r2SCAN+rVV10 predicts that FrPtH [#63] has a volume of 26 Å³ per atom.

evGW0@PBEsol predicts that CaGeSeO6 [#149] has a theoretical band-gap energy of 5.8 eV.

r2SCAN gives Y2S2Te [#71] a volume of 30 Å³ per atom.

r2SCAN predicts that PbGe3Si [#44] (+3% uniaxial deformation along [010]) has a largest Ge–ligand distance in the first coordination shell of 2.690 Å and an avg. transverse strain εT of -0.753 %.